Calculated properties

1. Cl on O's site in amorphous InGaZnO4, Fermi level at the conduction band minimum, against ½Cl2 and ½O2: DD-PBE0 (remark: a learned potential made the glass; not checked against measurements) standard deviation of the formation energy over sites, charge state +1 0.68 eV
2. molybdenum monophosphide in P-6m2, hexagonal, Pt in solid solution, element-rich limits at μ_i = μ_i(pure element) or where a vacancy formation energy reaches zero, other compounds neglected: PBEsol on r²SCAN geometries (remark: the same calculation in r2SCAN missed its lab check) equilibrium E_a for P-vacancy-assisted diffusion from the ground-state site, Mo-rich 3.26 eV, equilibrium activation energy for diffusion by the P vacancy mechanism, relative to its most stable site (P-rich limit) 7.36 eV
3. fluorinated (110)-oriented rutile SnO2 with a surface fluorine concentration of 9.3 atoms nm⁻², reaction Sn* + N2H4(g) → Sn(N2H4)* at a top Sn atom (originally bonded to 5 O and 1 F), cell area 1.29 nm²: HSE06-D3(BJ)//r²SCAN+rVV10 (remark: not checked against measurements; a state may be metastable; sensitive to the slab's thickness) energy of reaction for ligand uptake -1.10 eV
4. diamond cubic elemental silicon, Zn_Si-Na_i, charge 0, spin 1/2, about Cs symmetry, nucleus: Si with 3 Si at 2.33 to 2.40 Å, 1 Zn at 2.45 Å and 1 Na at 2.73 Å, 4.02 Å from the atom with the most spin, mean of 2 alike: r²SCAN on HSE06 geometries (remark: probably depends on the cell's size) net spin within the atom's Voronoi cell 0.027 electrons
5. the reaction Ru(C6H6)(chd)* → Ru(C6H6)* + chd* on Al-terminated RuAl(100) precovered with 22.3 Ru per nm², 1.61 nm² cell, chd: 1,3-cyclohexadiene: harmonic transition-state theory on optB88-vdW//rev-vdW-DF2 (remark: the same calculation in rev-vdW-DF2 missed its lab check on clean surfaces' barriers; the search may have missed a lower arrangement of the layer; no saddle, and the path may rise further; may be too fast, as any rise to the separated fragments isn't counted) log10 of the reactive sticking probability at 300 °C 0.0
6. thermal ALD of TiSi2 on Si-terminated C49-TiSi2(021) (axes a < c < b) from TiCpCl3, then Si2Cl6, then H2, doses: 10 Pa for 2 s then 100 Pa for 10 s then 100 Pa for 10 s, with 5 s purges: a mean-field microkinetic model on r²SCAN+rVV10//rev-vdW-DF2 (worse than guessing on published processes) (remark: this model missed its lab check; the model has no sink for the precursor's carbon, so any that stays limits growth; no growth of TiSi2, with solid SiC favoured; that may be false, as this functional puts deposition too far uphill) net Si atom uptake per ALD cycle at 100 °C 0.00 atoms/nm², net Ti atom uptake per ALD cycle at 100 °C 0.00 atoms/nm², net Si atom uptake per ALD cycle at 200 °C 0.00 atoms/nm², net Ti atom uptake per ALD cycle at 200 °C 0.00 atoms/nm², net Si atom uptake per ALD cycle at 300 °C 0.00 atoms/nm², net Ti atom uptake per ALD cycle at 300 °C 0.00 atoms/nm²
7. In on As's site near the interface of HfO2 on In-terminated InAs(001), 5.0 Å into the InAs from interface 2, the lower cation-terminated (001) face of InAs against HfO2, at a site bonded to 4 In: TASK (remark: one site in one model; one charge is only metastable; includes a wider rearrangement of the stack; the same calculation in HSE06 missed its lab check) +3/+2 CTL relative to the InAs VBM -0.44 eV
8. clean m-ZrO2(-111), Co atom (in C12H10Co2O6; bonded to 4 C and Co, and to O of the surface) of reacted dicobalt hexacarbonyl tert-butylacetylene (rearranged), 0.75 nm⁻² coverage: PBEsol ΔSCF on r²SCAN+rVV10 geometries (remark: its lab check passed, but had no case like this; its calibration, in a metal, may not carry over; other products may be lower; less sure for a transition metal in a compound) Co 2p3/2 BE (vs. E_vac of the adsorbate-free surface, one-point calibration to experiment) 786.38 eV
9. amorphous indium gallium zinc oxide with an atomic ratio of In:Ga:Zn = 2:1:3, O atom (bonded to 2 In and 2 Zn at 2.01 to 2.24 Å), pristine structure from quench run 3: r²SCAN (remark: such values missed their lab check; a learned potential made the glass) ¹⁷O quadrupolar coupling constant C_Q 3.20 MHz, electric-field-gradient (EFG) asymmetry η 0.33
10. gaseous triplet CuHCpI: ωB97X-D3(BJ) (remark: a species has a lower, rearranged form; a species is a high-lying triplet, not what would really form) μ 6.26 D
11. gas-phase silylation reaction Rh(CH2CHCH2)3 + Si2Cl6 → Rh(CH2CHCH2)2(SiCl3) + SiCl3CH2CHCH2: ωB97M-V//ωB97X-D3(BJ) (remark: not checked against measurements) ΔH_r(T = 298 K) -115.4 kJ/mol, reaction Gibbs energy Δ_rG at 100 °C and 1 bar -124.0 kJ/mol, reaction Gibbs energy Δ_rG at 200 °C and 1 bar -126.3 kJ/mol, reaction Gibbs energy Δ_rG at 300 °C and 1 bar -128.6 kJ/mol, reaction Gibbs energy Δ_rG at 400 °C and 1 bar -130.9 kJ/mol
12. columbium in Im-3m, cubic, Bi diffusion by exchange with a vacancy, Nb-site substitutional–vacancy pair, vacancy also on the Nb site: r²SCAN bismuth Bader net charge in the minimum-energy state -0.90 e, m_Bi, lowest-energy state 0 μ_B, defect-induced volume change upon relaxation, lowest-energy state -2.1 Å3, closest Bi-Nb contact in the lowest-energy structure 2.95 Å
13. α-gallium mononitride, Al_Ga-Cd_Ga, charge 0, spin 1/2, about Cs symmetry, nucleus: Al with 4 N at 1.85 to 1.91 Å, part of the defect, 3.38 Å from the atom with the most spin: HSE06 (remark: the isotropic part lacks core polarization) isotropic ²⁷Al HFCC -2.22 MHz, ²⁷Al dipolar hyperfine coupling b (A_∥ = a_iso + 2b) -0.30 MHz
14. molybdenum in Im-3m, cubic, complex of an interstitial H atom and a substitutional S_Mo defect, pair at 2.95 Å in a cell of 108 lattice sites, no bridging host atoms, 4 Mo in the first shell of H: RPBE on rescaled r²SCAN geometries (remark: not checked against measurements) binding energy (positive for attraction) 0.231 eV
15. Al(MeCp)I adsorbed on Al-terminated D023-ZrAl3(110): rev-vdW-DF2 (remark: some starts fell apart, so it may be short-lived) net atoms-in-molecules (AIM) charge of the adsorbate -0.74 e, work function change upon adsorption at one adsorbate per 1.47 nm² -0.25 eV, ω_max of the adsorbate (harmonic) 3129 cm-1
16. O2* → 2O* step on Ir(211) precovered with hexafluoroacetylacetonate (hfac) at 1.6 per nm², 1.82 nm² cell, hfac: hexafluoroacetylacetonate: rev-vdW-DF2 (remark: this method missed its lab check on clean surfaces' barriers; the clean surface's value is doubtful; the clean surface's cell may differ in width) difference in gas-referenced transition-state energy between the covered and clean surfaces (covered − clean) -0.24 eV